DFT results

With rev-vdW-DF2, we obtain for solid B3S3Br3 (SMILES BrB1SB(Br)SB(Br)S1) (molecular crystal, SG P21/c, 4 f.u./primitive cell) a ⟨B–Br⟩ of 1.931 Å, a ⟨B–S⟩ of 1.805 Å, a shortest intermolecular d(S···B) of 3.60 Å, a shortest intermolecular d(Br···B) of 3.63 Å and a shortest intermolecular d(Br···S) of 3.70 Å.